Calculated properties

1. reduced-density amorphous InGaZnO4 (ρ = 4.75 g cm⁻³), O atom (neighbours Ga at 1.83 Å (which has 4 O), Zn at 1.90 Å (4 O), Ga at 1.96 Å (3 O); 2.8 Å from the defect) at interstitial H (charge -1; as H on metal; nearest metals Ga at 1.5 Å, Ga at 3.6 Å, Ga at 3.6 Å and Zn at 3.9 Å): LAK on r²SCAN geometries (remark: such values missed their lab check; a learned potential made the glass; usually not the lowest form at this charge) ¹⁷O quadrupolar coupling constant C_Q 5.32 MHz, asymmetry parameter η of the electric field gradient tensor 0.48